loss of one H atom from adsorbed CCH2CHC to the Ru(0001) surface, leaving CCHCHC* and H*
functional: harmonic transition-state theory on rev-vdW-DF2
remark: this method missed its lab check on barriers
log10 of the forward rate constant in s⁻¹ (200 °C): 10.3
log10 of the forward rate constant in s⁻¹ (300 °C): 10.8
log10 of the forward rate constant in s⁻¹ (400 °C): 11.1
log10 of the backward rate constant in s⁻¹ (300 °C, per site at unit coverages): 6.0

CH* + O* → OH* + C* on the Mo(111) surface
functional: harmonic transition-state theory on RPBE//rev-vdW-DF2
log10 of the forward rate constant in s⁻¹ (200 °C, per site at unit coverages): 6.3
log10 of the forward rate constant in s⁻¹ (300 °C, per site at unit coverages): 7.4
log10 of the forward rate constant in s⁻¹ (400 °C, per site at unit coverages): 8.3
log10 of the backward rate constant in s⁻¹ (300 °C, per site at unit coverages): 10.9